Simulation summary

the monoclinic Hg₂CdTe₃ (010) surface (#9) (6.9 Å film) was studied in DFT-PBEsol, where its surface energy per unit area equals 0.24 J/m2.
Within DFT-PBEsol, the tetragonal Ga₂AgPtSr (100) surface (#129) (4.4 Å film) is found to have a surface energy per unit area of 0.96 J/m2.
Within hybrid DFT (HSE06), the monoclinic AlZnMg₃ (110) surface (#12) (16.7 Å film) (remark: doubtful: it includes the strain energy of another functional's geometry) is found to have a surface energy per unit area of 0.68 J/m2.
Within DFT (r2SCAN), the cubic Ni₆Pd₂N (111) surface (#225) (8.4 Å film) is found to have a surface energy per unit area of 1.91 J/m2.